Computed values

the orthorhombic magnesium germanium nitride(010) surface was studied in HSE06, as a correction to r2SCAN, where its HSE06 ionization potential equals 6.42 eV and its depth of the HSE06 conduction band minimum below the vacuum level equals 2.31 eV.